DFT results

formula  case  theory  remark  relative free energy of the product complex (PC) at 25 °C, with the sum of the isolated reactants set to zero [kJ mol⁻¹]
H3PO4-mediated Zr–O bond scission in the ZrO2 model cluster Zr(OH)2F-OZr(OH)3 in water  extra explicit waters: 3, etchant: 1 M, path: new group binds to the metal first  LC-ωPBE-D3(BJ)/SMD//B3LYP-D4  this method missed its lab check; includes the metal's uptake of water; the metal may hold too few waters; forms with a further bridge, which can be much lower, were left out  -116.7